Calculations on ScIn2GaO6 [R3, #146] (under uniaxial strain of -1% in the [1-100] direction) with SevenNet-l3i5+D3(BJ) (machine-learned potential) yield a ΔE vs. the undeformed cell of 0.723 meV per atom and a σ_uniaxial (tensile > 0) of -1.935 GPa.

Calculations on TiNi4Al [F-43m, #216] ((001) in-plane biaxial strain of -1.6%) with MEAM (force field) yield a ΔE vs. the undeformed cell of 4.570 meV per atom and a mean in-plane stress σ∥ (positive = tensile) of -3.825 GPa.

Calculations on In3GaO6 [R3, #146] ((0001) in-plane biaxial strain of +2%) with LDA yield a ΔE vs. the undeformed cell of 9.821 meV per atom and a mean in-plane stress σ∥ (positive = tensile) of 7.119 GPa.

Calculations on EuGaAl3 [I-4m2, #119] ((001) in-plane biaxial strain of -1%) with SevenNet-l3i5 (machine-learned potential) yield a ΔE vs. the undeformed cell of 0.924 meV per atom and a mean in-plane stress σ∥ (positive = tensile) of -0.699 GPa.